Simulation summary

[PBE+D3] CaCd2As2 (space group P-3m1), (11-20) surface, 8.9 Å film (remark: doubtful: it includes the strain energy of another functional's geometry): surface energy = 0.84 J/m²
[SevenNet-l3i5 (machine-learned potential)] rocksalt barium selenide (space group Fm-3m, cubic), (110) face, 4.7-Å-thick slab: surface energy = 0.42 J/m²
[PBE] orthorhombic Nb6AsP5 (space group Imm2, orthorhombic), (010) face, 15.1-Å-thick slab (remark: doubtful: it includes the strain energy of another functional's geometry): surface energy = 2.80 J/m²
[PBE] rocksalt lead(II) sulfide, (110) face, 8.3-Å-thick slab (remark: doubtful: it includes the strain energy of another functional's geometry): surface energy = 0.34 J/m²
[PET-MAD-S 1.6 (machine-learned potential)] NbTaC2 (space group P4/mmm), (110) surface, 9.0 Å film: surface energy = 1.45 J/m²
[LDA] EuGe2-type CaSi2 (space group P-3m1), (11-20) surface, 7.8 Å film (remark: doubtful: it includes the strain energy of another functional's geometry): surface energy = 1.10 J/m²
[LDA] orthorhombic manganese phosphide, (001) face, 8.8-Å-thick slab (remark: doubtful: it includes the strain energy of another functional's geometry): surface energy = 2.49 J/m²
[rev-vdW-DF2] trigonal MoSi3C4 (space group P3m1, trigonal), (11-20) face, 7.7-Å-thick slab (remark: doubtful: it includes the strain energy of another functional's geometry): surface energy = 2.65 J/m²
[rigid-ion Morse (force field)] rutile GeO2 (space group P42/mnm), (100) surface, 4.4 Å film: surface energy = 2.05 J/m²
[MACE-MPA-0 (machine-learned potential)] tetragonal SnNi2Sc2 (space group P4/mbm, tetragonal), (100) face, 3.6-Å-thick slab: surface energy = 1.30 J/m²
[EAM (force field)] TaWMo (space group Fmm2), (110) surface, 5.3 Å film: surface energy = 2.61 J/m²
[PBEsol] orthorhombic Ni2CoSi6 (space group Immm, orthorhombic), (100) face, 7.6-Å-thick slab: surface energy = 1.63 J/m²
[PBEsol] rutile MoO2 (space group P42/mnm), (001) surface, 6.3 Å film: surface energy = 1.05 J/m²
[LDA] wurtzite mercury selenide, (11-20) face, 8.7-Å-thick slab (remark: doubtful: it includes the strain energy of another functional's geometry): surface energy = 0.26 J/m²
[PET-OMat-S (machine-learned potential)] orthorhombic PdPtTi2Si2 (space group Pmn21, orthorhombic), (100) face, 5.7-Å-thick slab: surface energy = 2.08 J/m²
[PBEsol] orthorhombic cadmium stannate, (010) face, 14.9-Å-thick slab: surface energy = 0.95 J/m²
[r2SCAN] cubic Co (cobalt) (space group Fm-3m, cubic), (110) face, 12.2-Å-thick slab (remark: doubtful: it includes the strain energy of another functional's geometry): surface energy = 3.32 J/m²; vs expt.: Co (Fm-3m): mean surface energy 2.282 J/m² (high temperature, near melting point)
[MACE-MPA-0 (machine-learned potential)] monoclinic Pd2Pt3 (space group C2/m, monoclinic), (001) face, 8.7-Å-thick slab: surface energy = 1.91 J/m²
[PBE] SnGeTe2 (space group R3m), (11-20) surface, 6.4 Å film (remark: doubtful: it includes the strain energy of another functional's geometry): surface energy = 0.31 J/m²
[PET-OMat-S (machine-learned potential)] CeIr2Si2 (space group I4/mmm), (100) surface, 8.1 Å film: surface energy = 1.74 J/m²
[PBEsol] NiCuAl2 (space group P4/mmm), (110) surface, 6.1 Å film: surface energy = 1.51 J/m²
[PET-OMat-S (machine-learned potential)] tetragonal Sn4PbSe5 (space group I4/mmm, tetragonal), (100) face, 8.5-Å-thick slab: surface energy = 0.18 J/m²
[EAM (force field)] tetragonal TiCu2Co (space group P4mm, tetragonal), (110) face, 8.6-Å-thick slab: surface energy = 1.62 J/m²
[PBE] ferroelectric LiTaO3 (space group R3c), (11-20) surface, 5.1 Å film (remark: doubtful: it includes the strain energy of another functional's geometry): surface energy = 0.92 J/m²